decomposition of adsorbed AlH(CH3)2Cl to adsorbed AlH(CH3)Cl and adsorbed CH3 on Al/Sc-terminated Al3Sc(111) by rev-vdW-DF2 (remark: this method missed its lab check) => E_a from the adsorbed reactant 0.88 eV
polar orthorhombic (Pca21) HfO2 with N on 1.56% of the anion sites and F on 1.56% of the anion sites, stress-free, Hf32O62NF cell by LDA (remark: not checked against measurements) => bulk modulus (Voigt–Reuss–Hill average) 240 GPa, shear modulus G (VRH) 119 GPa
intergranular Ti in bcc Mo (Σ19 (116)[1-10] symmetric tilt boundary), substituted for Mo, areal solute concentration 3.27 atoms/nm² by PBEsol + Landauer transport (remark: the same calculation in r2SCAN missed its lab check on pure metals' clean boundaries; may not be converged) => ΔRA relative to the clean boundary -0.111 fΩ m², specific resistance (resistance × area) 0.709 fΩ m², mean electron reflection probability 47.5 %, conductance per area from the Landauer formula 0.6698 ×10¹⁵ S/m²
amorphous SiOCN network in which 11% of the atoms are hydrogen (simulation cell Si40O40N18C10H14), reaction Si-C + H2 → Si-H + H-C of one molecule with one Si-C bond, on average for 3 bonds taken as representative by r2SCAN on r2SCAN+rVV10 geometries (remark: barely checked against measurements; the glass is a bond-switching model; probably about 0.2 eV too low, to judge by coupled cluster on molecules) => saddle-point energy (isolated molecule + pristine glass taken as zero) 3.14 eV, activation barrier ΔE‡ referenced to the molecule's most stable precursor state at the bond 2.54 eV
amorphous Ga-Zn-O with Ga:Zn = 1:1, O atom (bonded to 1 Ga and 3 Zn; 2.67 Å from the defect) at interstitial H (charge -1; as H on metal; nearest metals Zn at 1.7 Å, Zn at 1.9 Å, Zn at 2.3 Å, Zn at 2.8 Å and Zn at 3.0 Å) by LAK on r2SCAN geometries (remark: such values missed their lab check; a learned potential made the glass; usually not the lowest form at this charge; includes a lasting rearrangement of the glass) => NQCC C_Q for ¹⁷O 2.02 MHz
isolated Ru adatom on Ta(100) by RPBE (remark: the same calculation in r2SCAN+rVV10 missed its lab check on metal adatoms) => ΔE_ads from the free atom (negative = exothermic) -7.146 eV
first transition state in the aqueous oxidation of the Si-Sn bond of SiH3-SnH3 (a cluster model of SiGeSn) by HO2⁻, 3 further explicit waters, etchant at 1 mol/L, multistep oxidation; at this point: Si-O forms by ωB97M-V/SMD//B3LYP-D4 => Si-Sn WBO (bond to leaving group) 0.98, IAO charge on the central Si atom 0.38 e, IAO atomic charge on the departing Sn atom 0.50 e, Si-O Wiberg bond order (forming bond) 0.15
am-InGaZnO4, In atom (neighbours O at 2.05, 2.10, 2.13, 2.18 and 2.28 Å; nearest metal Zn at 3.01 Å; 4.69 Å from the defect) at an O vacancy (charge +1; the missing O was bonded to 3 In and 1 Zn; nearest metals Zn at 1.8 Å, In at 2.2 Å, In at 2.4 Å, In at 2.5 Å and Zn at 3.0 Å) by LAK on r2SCAN geometries (remark: not checked against measurements; a learned potential made the glass; the isotropic part lacks core polarization; this form is never the stable one in HSE06) => ¹¹⁵In isotropic hyperfine coupling constant 51.2 MHz, ¹¹⁵In HFCC (smallest-magnitude principal component) 49.4 MHz, second-strongest principal hyperfine coupling to the indium-115 nucleus 49.7 MHz, strongest principal hyperfine coupling to the indium-115 nucleus 54.5 MHz
gaseous HfCpMe2, name: (cyclopentadienyl)dimethylhafnium by ωB97M-V//ωB97X-D3(BJ) => Hf 5d AO contribution to the ionized MO (vertical ionization) 68 %, Hf 6s AO contribution to the ionized MO (vertical ionization) 20 %, C 2p AO contribution to the ionized MO (vertical ionization) 6 %, hole-orbital weight outside the occupied free-atom shells (vertical ionization) 5 %, RMS radius of the orbital vacated by vertical ionization 1.7 Å
polar orthorhombic (Pca21) HfO2 with Al on 6.25% of the cation sites and Ta on 6.25% of the cation sites, (001) film at -2% biaxial strain, one quasi-random Hf28Al2Ta2O64 cell, single domain, axis 1 the long one and 3 along the polarization as counted from fluorite by r2SCAN (remark: not checked against measurements) => d33,f (clamped film, out-of-plane) -1.66 pm/V
the reaction Al(CH3)Cl2* → AlCl2* + CH3* on Al/Co-terminated CoAl(110) by r2SCAN+rVV10//rev-vdW-DF2 (remark: the same calculation in rev-vdW-DF2 missed its lab check; the slab's lower magnetic state isn't used) => E_a from the adsorbed reactant 0.30 eV, E_TS relative to the gas-phase reactant -1.59 eV
the reactant complex of the gas-phase ligand exchange MoOF4 + SiH(CH3)3 → MoH(O)F3 + SiF(CH3)3, singlet by ωB97X-D3(BJ) => separation of the silicon and fluorine atoms between which the reaction forms a bond 3.17 Å, MBO of the Si–F bond that forms in the reaction 0.00